DFT results

At the r²SCAN level, Ga5N2P3 (space group R3m) shows a lattice parameter a of 3.600 angstrom, a c-axis lattice parameter of 44.19 angstrom, a theoretical density of 4.718 g/cc and an average nearest-neighbour interatomic distance of 2.128 angstrom.